With r²SCAN, we obtain for intermetallic Na2Au6In5 (Pm-3, cubic) a maximum phonon frequency ω_max at the Gamma point (no NAC) of 170 cm⁻¹, a frequency of the lowest-lying optical mode of 32 cm⁻¹ and a vibrational frequency of sodium moving in phase with its own copies of 145 cm⁻¹.

With GGA-PBEsol, we obtain for LiMgCdSn (F-43m) (wavelength: 250, thickness: 10) a b* color value (+ yellow, − blue) of 12, a chroma C* of 12, a total solar absorptance of a smooth, flat surface of 22 %, a T_vis (daylight, 10 nm thick film) of 27 %, a spectral width of the hyperbolic region of 0.00 eV and a polarization contrast in reflectance at 250 nm of 0 points.

With G₀W₀@r2SCAN (with r2SCAN's spin-orbit coupling added), we obtain for Na2AsH (Cmcm) a smallest direct bandgap in single-shot GW (G₀W₀) with spin–orbit effects of 2.44 eV and a theoretical direct QP gap minus fundamental QP gap (G_0W_0, SOC included) of 0.00 eV.

With r²SCAN, we obtain for Tl2CdAs2Te5 (R3m, rhombohedral) a volume per atom of 32 Å^3/atom.